Computed values

transition-state theory on rev-vdW-DF2//r2SCAN+rVV10 gives the reaction O-H* + Hf(NMe2)4 → O-Hf(NMe2)3* + HNMe2 (Hf(NMe2)4 = tetrakis(dimethylamido)hafnium) at a full inhibitor layer of aniline (bound by aniline + OH* → C6H6N* + H2O; 2.7 per nm²) on amorphous MoO3 with an OH density of 4.1 nm⁻², as a model of native Mo oxide (surface cell area 1.46 nm², p = 10 Pa) (remark: not checked against measurements; a structure isn't fully relaxed; one patch of a glass that a learned potential made; with estimated vibrations) an Arrhenius activation energy of the gaseous product's desorption step, 250 °C of 0.81 eV and a 250 °C desorption rate constant of the gaseous product, as log10(k/s⁻¹) of 11.0.

transition-state theory on ωB97M-V//r2SCAN+rVV10 predicts that the reaction O-H* + HfI4 → O-HfI3* + HI on amorphous Al2O3 film surface with an areal OH density of 7.2/nm² (surface cell area 1.11 nm², p = 10 Pa) (remark: not checked against measurements; one patch of a glass that a learned potential made; other bonds change too; the slab has a lower form) has an Arrhenius activation energy of the gaseous product's desorption step, 250 °C of 0.45 eV and a 250 °C desorption rate constant of the gaseous product, as log10(k/s⁻¹) of 10.8.

transition-state theory on rev-vdW-DF2//r2SCAN+rVV10 gives the reaction O-H* + Si(NCO)4 → O-Si(NCO)3* + HNCO on amorphous SiO2 film surface with an areal OH density of 4.1/nm² (surface cell area 1.45 nm², p = 10 Pa) (remark: not checked against measurements; one patch of a glass that a learned potential made; the slab has a lower form) an Arrhenius activation energy of the gaseous product's desorption step, 250 °C of 0.42 eV and a 250 °C desorption rate constant of the gaseous product, as log10(k/s⁻¹) of 12.7.

transition-state theory on r2SCAN+rVV10 predicts that the reaction [C2H3O2]H* + HfCl4 → [C2H3O2]HfCl3* + HCl at a full inhibitor layer of acetic acid (bound by AcOH + OH* → C2H3O2* + H2O; 3.9 per nm²) on amorphous Ta2O5 with 4.7 OH per nm² (1.27 nm² cell, gas at 10 Pa) (remark: not checked against measurements; one patch of a glass that a learned potential made; the slab has a lower form; with estimated vibrations) has an Arrhenius activation energy of the gaseous product's desorption step, 250 °C of 0.32 eV, a log10 of the pre-exponential factor for product desorption in s⁻¹ at 250 °C of 15.0 and a 250 °C desorption rate constant of the gaseous product, as log10(k/s⁻¹) of 12.0.

transition-state theory on r2SCAN+rVV10 predicts that the reaction O-H* + MoO2Cl2 → O-MoO2Cl* + HCl on amorphous WO3 with 4.1 OH per nm² (a model of tungsten's native oxide) (1.46 nm² cell, gas at 10 Pa) (remark: not checked against measurements; one patch of a glass that a learned potential made; other bonds change too) has an Arrhenius activation energy of the gaseous product's desorption step, 250 °C of 0.38 eV, a log10 of the pre-exponential factor for product desorption in s⁻¹ at 250 °C of 15.9 and a 250 °C desorption rate constant of the gaseous product, as log10(k/s⁻¹) of 12.3.

transition-state theory on optB88-vdW//r2SCAN+rVV10 gives the reaction [C2H5O]* + HfI4 → I* + [C2H5O]HfI3 at a full inhibitor layer of ethanol (bound by EtOH + OH* → C2H5O* + H2O; 5.9 per nm²), less one molecule per cell, on amorphous HfO2 with 6.7 OH per nm² (1.19 nm² cell, gas at 10 Pa) (remark: not checked against measurements; in the adsorbed product the ligand only bridges to the surface; one patch of a glass that a learned potential made; with estimated vibrations) an Arrhenius activation energy of the gaseous product's desorption step, 250 °C of 1.01 eV and a 250 °C desorption rate constant of the gaseous product, as log10(k/s⁻¹) of 10.4.

transition-state theory on r2SCAN+rVV10 predicts that the reaction O-H* + SiMe3(NMe2) → O-SiMe3* + HNMe2 (SiMe3(NMe2) = (dimethylamino)trimethylsilane) on Si(100)-(2×1), with one OH and one H on each dimer, and every OH on the same side of the row (1.18 nm² cell, gas at 10 Pa) (remark: not checked against measurements) has an Arrhenius activation energy of the gaseous product's desorption step, 250 °C of 0.22 eV, a log10 of the pre-exponential factor for product desorption in s⁻¹ at 250 °C of 15.0 and a 250 °C desorption rate constant of the gaseous product, as log10(k/s⁻¹) of 13.0.

transition-state theory on rev-vdW-DF2//r2SCAN+rVV10 gives the reaction [CH3S]* + Ru(tmm)(CO)3 → [CH3S]Ru(tmm)(CO)2* + CO (Ru(tmm)(CO)3 = tricarbonyl(trimethylenemethane)ruthenium) at a full inhibitor layer of methanethiol (bound by MeSH → CH3S* + ½ H2; 6.1 per nm²), less one molecule per cell, on bare (111) face of copper (surface cell area 1.48 nm², p = 10 Pa) (remark: not checked against measurements; the separated products may be too high; with estimated vibrations) an Arrhenius activation energy of the gaseous product's desorption step, 250 °C of 0.79 eV and a 250 °C desorption rate constant of the gaseous product, as log10(k/s⁻¹) of 6.4.

transition-state theory on r2SCAN+rVV10 predicts that the reaction OH* + aniline → NHPh* + H2O on Cu2O(100) with a bridging OH density of 5.6 nm⁻², as a model of the native oxide on Cu (surface cell area 1.43 nm², p = 10 Pa) (remark: not checked against measurements) has an Arrhenius activation energy of the gaseous product's desorption step, 250 °C of 0.50 eV, a log10 of the pre-exponential factor for product desorption in s⁻¹ at 250 °C of 15.5 and a 250 °C desorption rate constant of the gaseous product, as log10(k/s⁻¹) of 10.7.

transition-state theory on HSE06-D3(BJ)//r2SCAN+rVV10 predicts that the reaction O-H* + TiCl4 → O-TiCl3* + HCl on amorphous TiO2 film surface with an areal OH density of 4.1/nm² (surface cell area 1.46 nm², p = 10 Pa) (remark: not checked against measurements; one patch of a glass that a learned potential made) has an Arrhenius activation energy of the gaseous product's desorption step, 250 °C of 0.38 eV and a 250 °C desorption rate constant of the gaseous product, as log10(k/s⁻¹) of 11.6.

transition-state theory on HSE06-D3(BJ)//r2SCAN+rVV10 predicts that the reaction AlH3(NMe3) → AlH3* + NMe3 (AlH3(NMe3) = trihydrido(trimethylamine)aluminium) on a-Si3N4 with an areal density of 4.3 per nm² for NH2 and 4.3 per nm² for NH (surface cell area 1.16 nm², p = 10 Pa) (remark: not checked against measurements; its edge-sharing tetrahedra may be unusually reactive; one patch of a glass that a learned potential made; the slab has a lower form) has an Arrhenius activation energy of the gaseous product's desorption step, 250 °C of 0.45 eV and a 250 °C desorption rate constant of the gaseous product, as log10(k/s⁻¹) of 11.5.

transition-state theory on r2SCAN+rVV10 gives the reaction O-H* + Hf(MeCp)2Me(OMe) → O-Hf(MeCp)2Me* + MeOH (Hf(MeCp)2Me(OMe) = methoxo(methyl)bis(methylcyclopentadienyl)hafnium) on hydroxylated monoclinic ZrO2 (-111) surface with a bridging OH density of 4.5 nm⁻² (surface cell area 1.33 nm², p = 10 Pa) (remark: not checked against measurements) an Arrhenius activation energy of the gaseous product's desorption step, 250 °C of 0.73 eV, a log10 of the pre-exponential factor for product desorption in s⁻¹ at 250 °C of 17.1 and a 250 °C desorption rate constant of the gaseous product, as log10(k/s⁻¹) of 10.1.